| formula | case | theory | remark | energy change on filling the oxygen vacancy from ½F2 (charge 0 before and +1 after, Fermi level at the conduction band edge, negative if favourable) [eV] | energy change on filling the oxygen vacancy from ½F2 (charge +2 before and +1 after, Fermi level at the conduction band edge, negative if favourable) [eV] |
|---|---|---|---|---|---|
| F_O defect in amorphous InGaZnO4 with a low mass density of 5.24 g cm⁻³ | at the oxygen site bound to zinc at 1.86 and 1.89 Å and to indium at 2.05 Å before defect formation | HSE06 (relaxed in HSE06) | a learned potential made the glass; not checked against measurements; one site in one model | -4.09 | -4.70 |